DFT results

According to HSE, MgSc2HfO6 (space group P-6m2) (remark: doubtful: it includes the strain energy of another functional's geometry) has a formation energy of -3.33 eV/atom.
According to r²SCAN, Sc₂Al₃P₃S₃ (space group Pmm2, #25) has a formation energy of -1.20 eV/atom.
According to SCAN, AuSbO2 (space group R-3m) has a formation energy of -0.62 eV/atom.
At the GGA-PBEsol level, Zr5Al2Ge3 (space group R-3m) shows a formation energy of -0.48 eV/atom.
According to optB88-vdW, MoSn₄C₅ (space group P3m1, #156) has a formation energy of 0.84 eV/atom.
According to OFR2, Fe2Co3PtNi2 (space group Pmm2) (remark: doubtful: it includes the strain energy of another functional's geometry) has a formation energy of -0.06 eV/atom.
At the PET-OMat-S (machine-learned potential) level, ScIrCoGe (space group F4̄3m, #216) shows a formation energy of -0.55 eV/atom.
At the WC level, Ca₂AlTaO₆ (space group Fm3̄m, #225) shows a formation energy of -3.10 eV/atom.
At the MS-B86bl level, Al₃HfRh₈ (space group P3m1, #156) (remark: doubtful: it includes the strain energy of another functional's geometry) shows a formation energy of -0.36 eV/atom.
According to SevenNet-l3i5 (machine-learned potential), Au₃Ag₄Cu₂In₃ (space group P3m1, #156) has a formation energy of 0.06 eV/atom.
According to LDA, SrCoCdGa₂ (space group P4/mmm, #123) has a formation energy of -0.31 eV/atom.
According to WC, ordered Mg₀.₅Cd₀.₅S₀.₅Te₀.₅ (space group Amm2, #38) (remark: doubtful: it includes the strain energy of another functional's geometry) has a formation energy of -0.68 eV/atom.